Simulation summary

O-doped Σ9 (114)[1$\bar{1}$0] symmetric tilt grain boundary of fcc Ir, solute concentration at the boundary of 1 atom/1.25 nm² / GGA-PBEsol (remark: the same calculation in r2SCAN missed its lab check) / segregation energy at the most stable site, relative to a substitutional site in bulk Ir (negative = favorable segregation): -1.55 eV
F at the Ir(111)/β-Si$_3$N$_4$(0001) coincidence interface, substituting for Ir on the interface plane, one solute atom per 1.60 nm², matched at 25:3 surface cells, rotated by 30°, Si3N4 strained by 3.2% and 3.2% / r²SCAN (remark: not checked against measurements; an idealized interface, with no sites tried inside the Si3N4; the solute relaxes over 1 Å off that site) / dopant or impurity segregation energy, bulk Ir substitutional site as zero (negative if trapped): -3.73 eV
P at the coincidence interface between Ir(111) and bcc Ta(110), substituting on the most compressed Ir site, one solute atom per 0.77 nm², matched at 6:5 surface cells, rotated by 19.5°, Ta strained by 0.8% and -1.3% / r²SCAN (remark: not checked against measurements; an idealized interface, with no sites tried inside the Ta) / dopant or impurity segregation energy, bulk Ir substitutional site as zero (negative if trapped): -0.57 eV
F at the Ir(111)/TiN(111) coincidence interface with N-terminated TiN, areal solute density 1/1.02 nm⁻², commensurate 16:13 surface cells, θ = 13.9°, ε(TiN) = 0.8%, 0.8% / GGA-PBEsol (remark: not checked against measurements; an idealized interface, with no sites tried inside the TiN) / segregation energy at the most stable site, relative to a substitutional site in bulk Ir (negative = favorable segregation): -3.24 eV
interfacial S in coherently matched Ir(111)/Ru(0001), one impurity atom per 0.77 nm², near-coincidence match of 1:1 surface cells, in-plane rotation 0°, misfit accommodated by straining the ruthenium 0.5% and 0.5% / r²SCAN (remark: not checked against measurements; an idealized interface, with no sites tried inside the Ru) / segregation energy at the most stable site, relative to a substitutional site in bulk Ir (negative = favorable segregation): -0.24 eV
Cl solute atom at a CSL interface of Ir(111) and Ti(0001), one impurity atom per 1.02 nm², near-coincidence match of 16:13 surface cells, in-plane rotation 13.9°, misfit accommodated by straining the titanium 2.7% and 2.7% / GGA-PBEsol (remark: not checked against measurements; an idealized interface, with no sites tried inside the Ti; the interface's composition is only metastable; a lower structure may exist; a lower, rearranged form isn't counted) / segregation energy at the most stable site, relative to a substitutional site in bulk Ir (negative = favorable segregation): -2.04 eV
O at the coincidence interface of Ir(111) with O-terminated α-quartz SiO2(0001), areal solute density 1/0.83 nm⁻², commensurate 13:4 surface cells, θ = 13.9°, ε(SiO$_2$) = -0.4%, -0.4% / RPBE (remark: not checked against measurements; an idealized interface, with no sites tried inside the SiO2; the partner has distorted) / segregation energy at the most stable site, relative to a substitutional site in bulk Ir (negative = favorable segregation): -2.63 eV
Al at the Ir(111)/3C-SiC(111) coincidence interface with Si-terminated SiC, most compressed Ir site, solute density 1/0.77 nm⁻², coincidence cell 4:3, twist 30°, ε(SiC) = 1.9%, 1.9% / r²SCAN (remark: not checked against measurements; an idealized interface, with no sites tried inside the SiC) / dopant or impurity segregation energy, bulk Ir substitutional site as zero (negative if trapped): -0.01 eV